Computed values

compound, space group, method, ΔE_f [eV atom⁻¹]
Mg2AsBr, I-42d, HSE06, -0.9